Computed values

Q: What does r²SCAN give for a Zn atom (bonded to 4 O and 1 H; to 4 O without the defect; 1.69 Å from the defect) at interstitial H (charge -1; as H on metal; nearest metals Zn at 1.7 Å, Zn at 1.7 Å, Zn at 2.6 Å, Zn at 2.7 Å and Zn at 3.0 Å) in amorphous oxide with a metal composition of In:Ga:Zn = 2:1:3 (remark: not checked against measurements; a learned potential made the glass; usually not the lowest form at this charge; includes a lasting rearrangement of the glass; without the cell's charged background, about 0.2 eV higher per unit of positive charge; with the core hole its sign may differ)?
A: The initial-state Zn 1s binding energy relative to the average for zinc in the defect-free film is 0.47 eV and the Zn 1s binding energy shift in the initial-state approximation, relative to the same atom without the defect is 0.04 eV.

Task: estimate the DD-PBE0 on HSE06 geometries result for C on Si's site next to interstitial C in 4H-SiC (P63mc) (4H polytype, charge -1, spin 1/2, on the quasi-cubic site of Si, about Cs symmetry, nucleus: C with 3 C at 1.43 to 1.54 Å, part of the defect and with the most spin).
Answer: isotropic ¹³C hyperfine coupling constant 76.3 MHz, b(¹³C) (where A∥ = a + 2b) 58.0 MHz and N↑ − N↓ in the atom's Voronoi cell 0.545 electrons

Task: estimate the ωB97M-V//r2SCAN+rVV10 result for the reaction CaCl2(NH3)2* + 2 H* (on O) → Ca vacancy holding 2 H + CaCl2(NH3)2(g) at a top Ca atom (originally bonded to 5 O) on bare CaO(100) surface (1.37 nm² surface cell) (remark: not checked against measurements; a state may be metastable).
Answer: energy to desorb the etch product 3.12 eV

Q: What does HSE06 on r2SCAN geometries give for an O atom (bonded to 3 In and 1 Zn; 2.97 Å from the defect) at an O vacancy with one H 3.7 Å away (charge -1; as H on metal; the missing O was bonded to 1 In, 1 Ga and 2 Zn; the metals nearest to the vacant site are Zn at 1.6 Å, In at 2.0 Å, In at 2.2 Å, Zn at 2.3 Å and Ga at 3.0 Å) in amorphous oxide with a metal composition of In:Ga:Zn = 4:2:3 (remark: such values missed their lab check; a learned potential made the glass; it may ionize in a larger cell; metals trap two of the electrons, and in HSE06 such forms are almost never as stable as charge +1)?
A: The C_Q(¹⁷O) is 3.00 MHz.